DFT results

With hybrid DFT (HSE06), we obtain for MnGeTe3 (R-3) (spins alternating (0001) planes) a highest spin magnetic moment among all atomic sites of 4.163 μB.
Calculations on Al5InNP3As2 (Pm) with PET-OMAD-S (machine-learned potential) yield a G_VRH of 39.97 GPa, a Hill-averaged Young's modulus of 102.9 GPa, a Poisson's ratio (Voigt–Reuss–Hill average) of 0.287, an empirical Vickers hardness estimate of 6.036 GPa, a longitudinal acoustic velocity (polycrystalline average) of 6.184 km/s and a polycrystalline shear wave velocity of 3.381 km/s.
Calculations on Mg4Hg2STe5 (P3m1) (at 1 GPa) with DFT (r2SCAN) yield a lattice constant a of 4.147 Å, a c-axis length of 20.46 Å, a mass per unit volume of 6.367 g/cm³, a mean nearest-neighbour distance of 2.894 Å, a minimum distance from Te to its nearest neighbors of 2.926 Å and a longest center-to-vertex distance in the Te coordination polyhedron of 3.060 Å.
Experimentally, unstrained Fe0.5Ni0.5 (alloy, Fm-3m) has a saturation moment per atom of 1.56 μB (single crystal, 300 K, disordered, volume magnetization). With rev-vdW-DF2+SOC, we obtain for L10 NiFe (P4/mmm) (+2.25% shear, axes [100] and [001]) a net magnetic moment μ of 1.55 μB/atom.